Simulation summary

## unsupported (011) nanosheet comprising 8 cationic layers of orthorhombic Pca21-HfO₂, bulk P along [001], HF surface density of 1 per 37 Å² on each of the two faces
r²SCAN+rVV10 results
remark: not checked against measurements; it may have no barrier to the lower form; only metastable
mean bond length of F bound to 1 cation (at the polarization's negative face): 1.91 Å
mean Bader charge of F bound to 1 cation (at the polarization's negative face): -0.69 e
avg. O bond length (O CN = 2, negative polar face): 2.01 Å
average Bader charge of 2-fold cation-coordinated oxygen at the negatively polarized surface: -1.26 e
avg. O bond length (O CN = 3, negative polar face): 2.08 Å
average Bader charge of 3-fold cation-coordinated oxygen at the negatively polarized surface: -1.29 e

## a free-standing (011) film of 8 cation layers cut from monoclinic (P21/c) ZrO2, with 2 × (O replaced by 2 F) on each face per 38 Å² cell
r²SCAN+rVV10 results
remark: not checked against measurements
mean F–cation distance for F atoms bonded to 1 cation at the surface: 1.89 Å
avg. Bader charge of surface F (1-fold cation-coordinated): -0.66 e
mean cation–F bond length for 2-coordinate F at the surface: 2.11 Å
average Bader charge of 2-fold coordinated surface F: -0.75 e
mean cation–F bond length for 3-coordinate F at the surface: 2.27 Å
average Bader charge of 3-fold coordinated surface F: -0.79 e

## unsupported (101) nanosheet comprising 8 cationic layers of orthorhombic Pca21-Hf₀.₅Zr₀.₅O₂, polarized along c, alternating planes of hafnium and zirconium, 2 oxygen per 37 Å² of each face exchanged for 2 fluorine apiece
r²SCAN+rVV10 results
remark: not checked against measurements; it may have no barrier to the lower form; only metastable
mean bond length of F bound to 1 cation (at the polarization's negative face): 1.89 Å
mean Bader charge of F bound to 1 cation (at the polarization's negative face): -0.67 e
avg. F bond length (F CN = 2, negative polar face): 2.15 Å
average Bader charge of 2-fold cation-coordinated fluorine at the negatively polarized surface: -0.76 e
avg. O bond length (O CN = 3, negative polar face): 2.06 Å
average Bader charge of 3-fold cation-coordinated oxygen at the negatively polarized surface: -1.30 e